FeB2 [Pmmn] by DFT-r2SCAN => calculated band gap 0.00 eV